Calculated properties

Crystal	Theory	Result
Mg2La on 4H-SiC(000-1)	r²SCAN	γ_int 1.60 J m-2
Fm-3m PbS(100) on Cmcm InI(010)	r2SCAN+rVV10 with HSE06 band edges	valence band discontinuity ΔEv (positive if higher in the film) 0.08 eV